Computed values

YSc5P6 [C2/m] by r2SCAN -> product of resistivity and electron mean free path along the least favourable axis 56.2 ×10⁻¹⁶ Ω m²
Cu2CoSeO6 [P-1] by r2SCAN+U -> hole mass 18° off the bc-plane normal 5.6 m_0, effective mass of holes at 17° to the b-axis 9.0 m_0, hole mass 4° off the ab-plane normal 36 m_0